Computed values

When Mg on Hf's site next to Ta on Hf's site in HfZrO4 [Pc] (polar orthorhombic phase, Hf and Zr in alternate (001) planes, charge 0, spin 1/2, about C1 symmetry, nucleus: Ta with 7 O at 1.87 to 2.26 Å, part of the defect, 3.76 Å from the atom with the most spin) is calculated with DFT-HSE06 (remark: transition-metal guests' couplings missed their lab check; the PAW potential made test molecules' isotropic parts too large; the isotropic part lacks core polarization; in a test radical the isotropic part was over 25% off the all-electron value), the A(¹⁸¹Ta) principal component (smallest in magnitude) is -2.34 MHz, the principal ¹⁸¹Ta HFCC (second largest in magnitude) is -2.66 MHz and the principal ¹⁸¹Ta hyperfine coupling constant (largest in magnitude) is -3.28 MHz.